{"compound": "CrGdO4(110) slab", "space_group": "#141", "system": "film thickness 5.1 Å", "method": "PBEsol", "work function [eV]": 4.75}